Formula & Space group & Case & Theory & Result \\
\hline
RuHfZnO$_{6}$ & P321 & - & r2SCAN & density 7.25 g/cm³; energy above competing phases 96 meV/atom; cohesive energy 5.42 eV/atom; states at Fermi level 0.36 per eV per atom \\
Cd$_{6}$AgTlO$_{8}$ (311) & Fm$\bar{3}$m & - & r2SCAN & surface energy 1.00 J/m² \\
Ir$_{4}$Si$_{3}$ & P$\bar{3}$m1 & - & r2SCAN & volume 14.8 Å³ per atom \\
InSbSe & Pm & - & r2SCAN+rVV10 & net magnetic moment 0.00 μB per atom \\
Be$_{3}$Rh$_{5}$Co$_{4}$ & P4/mmm & double counting: fixed, bands: r2scan, kelvin: 600 & r2SCAN+DMFT at 600 K with a fixed double counting, paramagnetic & paramagnet's gap by DMFT 0.0 eV; paramagnet's largest lasting local moment along one axis by DMFT 0.88 μB; largest instantaneous local moment along one axis by DMFT 1.67 μB \\
Ni$_{2}$Y$_{2}$S$_{5}$ & Immm & - & r2SCAN+rVV10 & net magnetic moment 0.00 μB per atom \\
Hf$_{2}$ZnO$_{5}$ & Pnma & - & r2SCAN & net magnetic moment 0.00 μB per atom \\
Ta2CN & I41/amd & (105) surface & r2SCAN & surface energy 1.92 J/m² \\
Ge$_{2}$O$_{6}$Te & P31m & - & derived from AFQMC on cohesion (with the RPA's size correction) & correlation contribution to the cohesive energy 2.42 eV per atom \\
Sn$_{2}$RuMn$_{9}$ & P$\bar{3}$m1 & - & r2SCAN & bulk modulus 83 GPa \\
RhAu2Al6 & I4/mmm & - & r2SCAN & formation energy -0.56 eV per atom \\
MnTaLu$_{2}$C$_{3}$ & Cm & double counting: fixed, bands: r2scan, kelvin: 600 & r2SCAN+DMFT at 600 K with a fixed double counting & magnetic ions' share of the states at the poorer edge of the gap by DMFT, taken as 0 if there is no gap or a wide band sets it 0.00 % \\